Calculated properties

[rev-vdW-DF2] transition state of oxygen in-diffusion at the silicon-terminated IrSi(011) surface, axes b < a < c, the most weakly bound atom of an adsorbed layer of 5.1 O atoms/nm² (4 per cell), with the others left on the surface, between its most stable site up to 2.15 Å deep and that 2.15 to 4.3 Å deep (remark: the layer reconstructs the surface, and other reconstructions may be lower; a whole plane shifted sideways, so it may depend on the slab's size; the saddle leads to a state with a displaced host atom; the saddle leads to a state with another adatom moved): minimum O–Ir interatomic distance = 2.11 Å